With HSE, we obtain for the (010) facet of BaMn3(P2O7)2 [P2_1/c, #14] (terminated by O (out of MnO3) over PO, O, MnO2 (out of MnO3) and O, from the bulk band edges) a conduction band minimum below the vacuum level of 3.07 eV.
Calculations on the (101) facet of rutile-type NiF2 (terminated by F over Ni, from the bulk band edges) with r²SCAN+U yield a conduction band minimum below the vacuum level of 3.40 eV.
Calculations on the (0001) facet of MoIr3 [P6_3/mmc, #194] (terminated by MoIr3 over MoIr3) with r²SCAN yield a work function Φ of 5.37 eV.
With HSE, we obtain for C on Al's site next to Cl on O's site in alpha-Al2O3 [R-3c] (remark: a lower state of C_Al–Cl_O(+3) may be missing; C_Al–Cl_O can rearrange into a lower defect) a (3+/2+) level relative to the valence band maximum of 0.64 eV and a (3+/2+) level's depth below the conduction band minimum of 7.47 eV.
With r²SCAN, we obtain for Sc3MgRu2 [P4/mmm, #123] a NN Sc–Ru separation of 2.70 Å and a nearest-neighbour Mg–Mg distance of 3.24 Å.
Calculations on the (0001) facet of Cr2Te3 [P-31c, #163] (terminated by 3 Te over Cr) with r²SCAN yield a work function Φ of 5.57 eV.
With r²SCAN with HSE06 band edges, we obtain for K on the Ba site (K_{Ba}) in BaCl2·H2O [Pnma, #62] (remark: further charges may be stable) a photoluminescence linewidth at room temperature for recombination of a conduction-band electron with the defect in charge state 0 of 0.79 eV.
Calculations on the (010) surface of Sr2W2N5 [C2/m] (ending in Sr2W2N5 over Sr2W2N5) with r²SCAN yield a direction-averaged surface stress (tensile positive) of 1.5 N/m.
Calculations on a vacancy on the Na sublattice (V_{Na}) in beta-NaGaO2 (at the chemical potential limit most favorable to the defect) with r²SCAN with HSE06 band edges (remark: further charges may be stable) yield a formation energy for EF in the middle of the band gap of 1.42 eV.
Calculations on P vacancy in NdPS [Pnma] (in the growth that favours it most) with r²SCAN with HSE06 band edges yield a formation energy for EF in the middle of the band gap of 1.32 eV.
With PBE0, we obtain for the La–B complex (La_{Hf}–B_{Si}) in zircon-type HfSiO4 (remark: the host may rearrange around B_Si–La_Hf(+1)) an association energy (isolated defects minus complex) for (B_{Si}-La_{Hf})[+] formed from B_{Si}[+] + La_{Hf}[0] of 1.28 eV.
Calculations on Li at an interstitial site (Li_{i}) in HfS2 [R-3m, #166] with HSE yield a (+/0) level relative to the valence band maximum of 1.80 eV and a (+/0) level's depth below the conduction band minimum of 0.02 eV.
With r²SCAN, we obtain for the (1-10) facet of ZnV3O8 [P1, #1] (terminated by O over O and V, from the bulk band edges) a conduction band minimum below the vacuum level of 5.79 eV.
Calculations on MgCd2ZnO4 [Imma] with r²SCAN with HSE06 band edges yield a p-type doping limit above the VBM of 0.49 eV and an n-type doping limit (E_CBM − EF) of -0.79 eV.
With HSE, we obtain for the (111) facet of Cs2HfI6 [Fm-3m, #225] (terminated by CsI3 over Hf, from the bulk band edges) a conduction band minimum below the vacuum level of 3.06 eV.
Calculations on Li on Mg's site in Mg2Cd2TeSe3 [C2] with r²SCAN+rVV10 with HSE06 band edges (remark: further charges may be stable) yield a (0/-) level relative to the valence band maximum of 0.68 eV and a (0/-) level's depth below the conduction band minimum of 1.70 eV.